Calculated properties

When splitting of HfH(NH)* into HfH* + NH* on the mixed hafnium/nitrogen-terminated HfN(100) surface is calculated with RPBE//rev-vdW-DF2, the activation barrier from the adsorbed reactant is 2.40 eV. We ran r2SCAN on substitutional Cu on the Co sublattice at the B20 CoSi(001)/Ta-terminated WC-type TaN(0001) coincidence interface (one solute atom per 1.54 nm², matched at 8:21 surface cells, rotated by 0°, TaN strained by -0.5% and -1.5%) (remark: not checked against measurements; an idealized interface, with no sites tried inside the TaN; r2SCAN probably overstates its magnetism; the host has moments that may be an artifact; the interface was relaxed in a higher electronic state; the conductor would break within itself first) and found that its free-surface segregation energy from a substitutional site in bulk CoSi (negative if bound) (solute on the TaN fracture surface) is 0.14 eV. We ran binary-encounter-Bethe (BEB) theory on G0W0 levels//ωB97X-D3(BJ) on gaseous InMe3(NH3) (name: amminetrimethylindium) (remark: not checked against measurements) and found that its total electron-impact ionization cross section at 70 eV is 18.6 Å², its total electron-impact ionization cross section at 100 eV is 18.0 Å², its total electron-impact ionization cross section at 200 eV is 14.3 Å², its total electron-impact ionization cross section at 500 eV is 8.51 Å² and its total electron-impact ionization cross section at 1000 eV is 5.19 Å². When a surface O atom (bonded to 3 Zr, and to Hf of the adsorbate; 1.1 Å below the adsorbate-free surface's top heavy atom; one of 2 alike) beside the adsorbed product of the step O-H* + O-Hf(NMe2)3* → (O)2Hf(NMe2)2* + HNMe2 (earlier: Hf(NMe2)4 binds at O-H and loses NMe2 as HNMe2) on hydroxylated monoclinic ZrO2 (-111) facet with 4.5 μ-OH groups per nm² (coverage 0.75 per nm²) is calculated with HSE06 ΔSCF on r2SCAN+rVV10 geometries (remark: its lab check passed, but had no case like this; the product may have lower forms), the core-level O 1s binding energy (from the vacuum level of the adsorbate-free surface, calibrated to one measured line) is 534.26 eV and the core-level O 1s binding-energy shift (relative to the substrate's own line) is -0.37 eV. When a gallium-on-phosphorus antisite in GaP (charge 0, spin 1, about C3v symmetry, nucleus: P with 4 Ga at 2.36 to 2.37 Å, 3.86 Å from the atom with the most spin, mean of 6 alike) is calculated with DD-PBE0 on HSE06 geometries (remark: the ground state is unsure; the isotropic part lacks core polarization), the isotropic ³¹P hyperfine coupling a is 31.0 MHz and the axial ³¹P hyperfine coupling b (A∥ = a + 2b) is 11.8 MHz. We ran r2SCAN+rVV10 on a polar Pca2_1 Hf0.5Zr0.5O2(001) slab between the O faces of two IrO2(100) electrodes shorted together (8 cation planes thick, ordered alloy, rutile IrO2 strained to fit the film, abrupt single-domain model, polarization counted from cubic fluorite, with 1/2 O added and 1/2 H added for each outermost cation at its top interface, polarized toward the top interface, planes counted from the interface that the polarization points away from) (remark: not checked against measurements) and found that its out-of-plane polar cation-anion offset in cation plane 8 is 0.39 Å. We ran r2SCAN on HSE06 geometries on gold substituting for aluminum in AlN (charge -1, spin 1/2, about C3v symmetry) and found that its net spin on all the Al atoms is 0.03 electrons, its net spin on all the Au atoms is 0.38 electrons and its net spin on all the N atoms is 0.60 electrons. When a C atom (in C2H5; bonded to 2 H and C, and to Si of the surface) of reacted ZnEt2 (split into C2H5Zn (on N) and C2H5 (on Si)) on beta-Si3N4 (10-10) (clean surface) (coverage 0.76 per nm²) is calculated with r2SCAN+rVV10 (remark: other products may be lower), the bond length C-H is 1.10 Å, the bond length C-C is 1.53 Å, the bond length C-Si (to the surface) is 1.85 Å and the height above the adsorbate-free surface's top heavy atom is 2.3 Å. We ran HSE06-D3//r2SCAN+rVV10 on trisilylamine adsorbed on bare In0.5Ga0.5As(110) (coverage 0.69 per nm², intact) (remark: the same calculation in r2SCAN+rVV10 missed its lab check; the alloy is an ordered stand-in) and found that its adsorption energy (negative if bound) is -1.04 eV. When single hydrogen atom at an oxygen vacancy site in amorphous In-Ga-Mg oxide, cation ratio In:Ga:Mg = 1:1:1 (charge 0, with H bonded to Ga at 1.60 Å, Ga at 1.96 Å, and 2.79 Å from the nearest O) is calculated with r2SCAN (remark: a learned potential made the glass), the Bader charge of H is -0.42 e. We ran r2SCAN on Ge (Fd-3m) with V on 1.56% of the Ge sites (6.8×10²⁰ cm⁻³) (periodic array of neutral dopants, at the undoped r2SCAN lattice, no spin-orbit coupling, conduction band edge taken at L) (remark: the same calculation in HSE06 missed its lab check; the band edge that is followed isn't the host's outermost in this method) and found that its calculated change in the band gap (undoped host with as many holes in jellium) is 0.008 eV. We ran PW6B95-D3(BJ)//ωB97X-D3(BJ) on the reactant complex of the gas-phase ligand exchange MoCp2Cl2 + Al(CH3)3 → Mo(CH3)Cp2Cl + Al(CH3)2Cl (singlet) (remark: not checked against measurements; spin-contaminated) and found that its enthalpy at 298 K relative to the separated reactants is -90.6 kJ/mol. We ran r2SCAN on HSE06 geometries on Li on Ga's site next to Sc on Ga's site in wurtzite GaN (P63mc) (charge 0, spin 1, about Cs symmetry, nucleus: Ga with 4 N at 1.93 to 1.94 Å, 1.94 Å from the atom with the most spin, mean of 2 alike) and found that its quadrupole coupling eQVzz/h of ⁶⁹Ga is 11.3 MHz and its net spin on the atom (in its Voronoi cell) is -0.007 electrons. We ran r2SCAN+rVV10 on the band of the bend of CH bonded to two C, Ir and Ru (mixed with the C-C stretch of CH bonded to two C and Ru; wag of CH2 bonded to C and Ir; the highest in wavenumber of 3 such; one mode per cell) at the reacting site after the step Ru(EtCp)2 → C14H17Ru* + H* (Ru(EtCp)2 dissociates at a C-H bond of an ethyl's CH3) on adsorbate-free Ir(111) (1.0 nm² cell) (remark: the product may have lower forms) and found that its share of the named motion in the band is 36 %. When Si(CH3)(CHCH2) adsorbed on θ-CuAl2(101) (Al/Cu-terminated) is calculated with rev-vdW-DF2 (remark: this method missed its lab check; the surface itself rearranges), the formation energy (against CH4(g), SiH4(g) and H2(g)) is 2.28 eV. We ran PBE0-D3(BJ) on r2SCAN+rVV10 geometries on one He atom in a-CaMgSi2O6 (at one cell's lowest site, centred 2.6 Å from the nearest atom of the undisturbed glass, closest contact He to O 2.65 Å) (remark: not checked against measurements; a learned potential made the glass) and found that its solution energy (from the free gas, negative if bound) is 0.01 eV. When the F_S + V_S pair on opposite faces of a free-standing 2H-WS2 monolayer is calculated with r2SCAN+rVV10 (remark: the same atoms are lower as another defect; not checked against measurements), the formation energy when neutral (from F2 gas and α-S) is 2.62 eV. When the etch step (*O)SiF3 + *Si-F → *O-*Si + SiF4(g) (SiF4 leaving, with a neighbour's F; once the site has reacted with 2 HF) on a-SiO2 with 4.1 F atoms/nm² (at the Si that starts bonded to F at 1.56, F at 1.57, F at 1.57 and O at 1.60 Å, whose 1.60 Å bond breaks, 1.45 nm² cell) is calculated with transition-state theory on r2SCAN+rVV10 (remark: this method missed its lab check on barriers; one patch of a glass that a learned potential made; one site of one small amorphous model; the surface is metastable, as it has a lower form), the log10 of the rate constant of crossing the barrier in s⁻¹ (25 °C) is -45.5, the log10 of the rate constant of crossing the barrier in s⁻¹ (250 °C) is -21.2 and the log10 of the rate constant of crossing the barrier in s⁻¹ (600 °C) is -8.2. When an ordered monolayer of the thiol C6HF5S (R-SH → RS* + ½ H2, R = pentafluorophenyl) on bare W(110) substrate (2.83 molecules per nm², 1 per cell) is calculated with rev-vdW-DF2 (remark: not checked against measurements), the work function of the uncoated surface is 5.08 eV. We ran HSE06 on r2SCAN geometries on an O atom (bonded to 4 Zn at 1.96 to 2.03 Å) (the higher in coupling of 2 such) in amorphous Ga-Zn oxide (Ga:Zn = 1:5) (defect-free, quenched sample 3) (remark: such values missed their lab check; a learned potential made the glass) and found that its quadrupole coupling C_Q of ¹⁷O is 2.77 MHz. We ran r2SCAN+rVV10 on a surface O atom (bonded to 4 Mg, and to Ta of the adsorbate; 0.7 Å above the adsorbate-free surface's top heavy atom) beside intact adsorbed TaCl5 on bare MgO(100) surface (coverage 0.71 per nm²) (remark: a bond of the surface opens) and found that its bond length O-Mg is 2.33 Å and its bond length O-Ta (to the adsorbate) is 1.93 Å. When Ga-doped polar orthorhombic Hf0.5Zr0.5O2 (Pca2₁) with Ga on 12.5% of cation sites and charge-compensating vacancies on 3.12% of O sites ((001) film at +2% biaxial strain, one quasi-random Hf14Zr14Ga4O62 cell, lowest unconstrained path found for polarization reversal in 32 formula units) is calculated with LDA (remark: not checked against measurements; the polar phase is strongly distorted), the switching barrier is 57.2 meV per formula unit. When the gas-phase reaction Pd(PF3)4 → Pd(PF3)3 + PF3 is calculated with PBE0-D3(BJ) (remark: not checked against measurements), the reaction entropy at 298 K and 1 bar is 193 J/(mol K). When an O atom (bonded to 2 In and 2 Zn; 3.07 Å from the defect) at an O vacancy holding two H (charge 0; as two H on metals; the missing O was bonded to 4 Zn; nearest metals Zn at 1.9 Å, Zn at 1.9 Å, Zn at 1.9 Å, Zn at 2.2 Å and Ga at 3.5 Å) in amorphous In-Ga-Zn oxide (In:Ga:Zn = 5:1:6) is calculated with r2SCAN (remark: such values missed their lab check; a learned potential made the glass), the quadrupole coupling C_Q of ¹⁷O is -1.52 MHz and the field-gradient asymmetry η is 0.64.